Crystal, System, Functional, Remark, Result
Co(0001) on TaC(001) (rock salt structure), -, r²SCAN+rVV10, this method failed its lab check, separation work 3.17 J/m^2; work of adhesion (capped at twice the metal surface energy) 3.17 J/m^2; θc 76 degrees
interfacial As occupying the Si site in the C54-TiSi2(311)/Si(111) contact, 1.3 x 10^14 cm^-2, r²SCAN, an idealized interface; this method failed its lab check, "n-type SBH 0.29 eV; φB,p 0.49 eV"
P-4m2 AlGaAs2(100) [zincblende (110)]/P21/c LaVO4(010) interface, -, r²SCAN+rVV10 with HSE06 band edges, -, valence band step from the substrate to the film 3.74 eV; conduction band step from the substrate to the film 0.37 eV
MgY on an In2AsP(110) substrate, -, r²SCAN with HSE06 band edges, this method failed its lab check, Schottky barrier Φn -0.47 eV; Schottky barrier Φp 1.22 eV